First-principles data

- Pt3LaB (Pm, monoclinic), neutral B antisite on the Pt site (12-fold site), calculated in a cell of 30 atoms: r²SCAN maximum host-atom displacement 1.386 angstrom
- Fe5Co3B8 (Pm), neutral B vacancy (site 7 of 8), 32-atom cell: GGA-PBEsol maximum host-atom displacement 0.058 angstrom
- Al5InN5P (Cm, monoclinic), neutral N vacancy defect (site 4 of 5), calculated in a cell of 36 atoms: r²SCAN maximum host-atom displacement 0.207 angstrom
- Cd2Pb2SSe3 (P1, triclinic), neutral O interstitial, calculated in a cell of 32 atoms: HSE maximum host-atom displacement 0.587 angstrom